First-principles data

With DFT-r2SCAN, we obtain for WErN$_2$ [Pnma, #62] a ρ of 13.47 g/cm³, an energy above the lowest-energy combination of other phases of -40 meV/atom and a DOS(E$_F$) of 0.05 per eV per atom.

With DFT-r2SCAN, we obtain for MnZr24W7N48 [Cm] a ρ of 7.02 g/cm³ and an E$_{coh}$ of 6.71 eV per atom.

With r2SCAN+rVV10, we obtain for Ag$_4$TeSe$_5$ [I4/m, #87] a ρ of 7.37 g/cm³, an energy above the lowest-energy combination of other phases of 5 meV/atom, an E$_{coh}$ of 2.94 eV per atom and a DOS(E$_F$) of 0.44 per eV per atom.

Calculations on Y5Zn2 [C2/c] with DFT-r2SCAN yield a ρ of 4.88 g/cm³, an energy above the lowest-energy combination of other phases of 57 meV/atom, an E$_{coh}$ of 3.54 eV per atom and a DOS(E$_F$) of 0.65 per eV per atom.

Calculations on SnCdSbP [Cc, #9] with r2SCAN+rVV10 yield a ρ of 5.42 g/cm³, an energy above the lowest-energy combination of other phases of 20 meV/atom and an E$_{coh}$ of 2.87 eV per atom.

With revTPSS, we obtain for Pd$_7$Mn$_3$ [C2/m, #12] a ρ of 10.52 g/cm³ and a DOS(E$_F$) of 0.62 per eV per atom.

Calculations on tantalum ditelluride [P6$_3$/mmc, #194] with DFT (LDA) yield a ρ of 9.52 g/cm³, an energy above the lowest-energy combination of other phases of 50 meV/atom and a DOS(E$_F$) of 1.14 per eV per atom. Measurements on TaTe2 (monoclinic, C2/m) find a density of 9.4 g/cm³ (298 K).

With DFT-r2SCAN, we obtain for ZrHf$_2$N [R$\bar{3}$m, #166] a ρ of 10.97 g/cm³, an energy above the lowest-energy combination of other phases of 82 meV/atom, an E$_{coh}$ of 6.77 eV per atom and a DOS(E$_F$) of 0.93 per eV per atom.

Calculations on gallium(I) bromide [Cmcm, #63] with optB86b-vdW yield a ρ of 4.57 g/cm³ and an energy above the lowest-energy combination of other phases of -16 meV/atom.

Calculations on famatinite-type Ga$_3$InP$_4$ with DFT-r2SCAN yield a ρ of 4.32 g/cm³, an energy above the lowest-energy combination of other phases of 15 meV/atom and an E$_{coh}$ of 3.53 eV per atom.

Calculations on Nb$_2$LaO$_6$ [P$\bar{1}$, #2] with DFT-r2SCAN yield a ρ of 5.41 g/cm³, an energy above the lowest-energy combination of other phases of 49 meV/atom and an E$_{coh}$ of 6.92 eV per atom.

With DFT-r2SCAN, we obtain for NiGaCrO4 [P4122] a ρ of 5.77 g/cm³, an energy above the lowest-energy combination of other phases of -26 meV/atom and an E$_{coh}$ of 5.19 eV per atom.

With DFT-r2SCAN, we obtain for Sn$_2$PdNa$_6$ [R$\bar{3}$m, #166] a ρ of 3.23 g/cm³, an energy above the lowest-energy combination of other phases of 41 meV/atom, an E$_{coh}$ of 2.13 eV per atom and a DOS(E$_F$) of 0.41 per eV per atom.

With DFT-r2SCAN, we obtain for Fe$_8$NbHf$_3$ [P3m1, #156] a ρ of 10.37 g/cm³, an energy above the lowest-energy combination of other phases of 13 meV/atom, an E$_{coh}$ of 5.42 eV per atom and a DOS(E$_F$) of 0.61 per eV per atom.

With DFT-r2SCAN, we obtain for Al$_2$Fe$_5$Ge [I4/mmm, #139] a ρ of 6.74 g/cm³, an energy above the lowest-energy combination of other phases of 50 meV/atom, an E$_{coh}$ of 4.43 eV per atom and a DOS(E$_F$) of 0.55 per eV per atom.

With r2SCAN+rVV10, we obtain for TiV2Mo [Immm] a ρ of 6.96 g/cm³, an energy above the lowest-energy combination of other phases of 39 meV/atom, an E$_{coh}$ of 5.24 eV per atom and a DOS(E$_F$) of 1.06 per eV per atom.

With r2SCAN+rVV10, we obtain for Ge$_3$TeSe$_2$ [P3m1, #156] a ρ of 5.75 g/cm³, an energy above the lowest-energy combination of other phases of 55 meV/atom and an E$_{coh}$ of 3.48 eV per atom.

Calculations on Sn$_7$CoLa$_3$ [Amm2, #38] with r2SCAN+rVV10 yield a ρ of 7.50 g/cm³, an energy above the lowest-energy combination of other phases of 7 meV/atom, an E$_{coh}$ of 4.45 eV per atom and a DOS(E$_F$) of 0.38 per eV per atom.

Calculations on Ir$_7$U$_4$Ge$_6$ [Im$\bar{3}$m, #229] with DFT-r2SCAN yield a ρ of 15.18 g/cm³, an energy above the lowest-energy combination of other phases of -17 meV/atom, an E$_{coh}$ of 6.28 eV per atom and a DOS(E$_F$) of 0.64 per eV per atom.

With DFT-r2SCAN, we obtain for In$_2$Ca$_2$O$_5$ [Pnma, #62] a ρ of 5.07 g/cm³, an energy above the lowest-energy combination of other phases of 70 meV/atom and an E$_{coh}$ of 4.98 eV per atom.

Calculations on BaSr2PbF8 [I4/mmm] with DFT-r2SCAN yield a ρ of 5.36 g/cm³, an energy above the lowest-energy combination of other phases of 9 meV/atom and an E$_{coh}$ of 5.07 eV per atom.

Calculations on VNiO$_4$ [C2/c, #15] with DFT-r2SCAN yield a ρ of 4.35 g/cm³, an energy above the lowest-energy combination of other phases of 61 meV/atom and an E$_{coh}$ of 5.30 eV per atom.

Calculations on SiAsS [P-1] with r2SCAN+rVV10 yield a ρ of 3.22 g/cm³, an energy above the lowest-energy combination of other phases of 67 meV/atom and an E$_{coh}$ of 4.00 eV per atom.

With DFT-PBEsol, we obtain for beta-zirconium monosilicide [Cmcm, #63] a ρ of 5.75 g/cm³, an energy above the lowest-energy combination of other phases of -100 meV/atom and a DOS(E$_F$) of 0.25 per eV per atom. In experiments on ZrSi (FeB type, Pnma), the density is 5.65 g/cm³ (x-ray).

With r2SCANh, we obtain for BaCu4S4 [I4/m] a ρ of 5.09 g/cm³ and an energy above the lowest-energy combination of other phases of 30 meV/atom.

Calculations on AuMgCa [Pnma, #62] with DFT-r2SCAN yield a ρ of 6.15 g/cm³, an energy above the lowest-energy combination of other phases of -46 meV/atom, an E$_{coh}$ of 3.09 eV per atom and a DOS(E$_F$) of 0.47 per eV per atom.

With DFT-r2SCAN, we obtain for Pt$_2$NiFe [P4/mmm, #123] a ρ of 15.50 g/cm³, an energy above the lowest-energy combination of other phases of -25 meV/atom, an E$_{coh}$ of 5.46 eV per atom and a DOS(E$_F$) of 0.54 per eV per atom. Experiment gives Pt2NiFe (P4/mmm) a density of 15.39 g/cm³ (ferronickelplatinum, calculated from X-ray cell).

Calculations on bixbyite lutetia with DFT-r2SCAN yield a ρ of 9.51 g/cm³ and an E$_{coh}$ of 7.30 eV per atom. Experiment gives it a density of 9.41 g/cm³.

Calculations on BiSbTe$_3$ [R3m, #160] with r2SCAN+D4 yield a ρ of 6.91 g/cm³ and an energy above the lowest-energy combination of other phases of 2 meV/atom.

Calculations on Rb2CrS3 [C2/c] with r2SCAN+rVV10 yield a ρ of 3.27 g/cm³, an energy above the lowest-energy combination of other phases of 34 meV/atom and an E$_{coh}$ of 3.61 eV per atom.

Calculations on YGe$_{64}$ [P$\bar{4}$3m, #215] with revTPSS yield a ρ of 5.00 g/cm³ and a DOS(E$_F$) of 0.24 per eV per atom.

Calculations on MgGeP2 [I-42d] with DFT-r2SCAN yield a ρ of 2.99 g/cm³, an energy above the lowest-energy combination of other phases of 4 meV/atom and an E$_{coh}$ of 3.49 eV per atom. Experimentally, MgGeP2 (sphalerite, F-43m) has a density of 2.92 g/cm³ (298 K, X-ray).